ωB97X-D3(BJ) gives gaseous Ru(allyl)2(CO)2 (name: bis(allyl)dicarbonylruthenium) a Hirshfeld charge on Ru of 0.33 e, a Hirshfeld charge on each allyl ligand of -0.11 e and a net charge on each carbonyl ligand from Hirshfeld population analysis of -0.05 e. ωB97X-D3(BJ) gives gaseous Ru(PhEt)(chd)⁺ (doublet, cation of: (1,3-cyclohexadiene)(ethylbenzene)ruthenium) a Hirshfeld charge on Ru of 0.41 e, a Hirshfeld charge on the ethylbenzene ligand of 0.41 e, a Hirshfeld charge on the 1,3-cyclohexadiene ligand of 0.19 e, a Hirshfeld spin population ρ_spin(Ru) of 0.64, a Hirshfeld spin population on the ethylbenzene ligand of 0.11 and a Hirshfeld spin population on the 1,3-cyclohexadiene ligand of 0.25.